Computed values

crystal  symmetry  method  bulk modulus [GPa]
Cu2GaInPd4  I4/mmm  PET-OMat-S (machine-learned potential)  141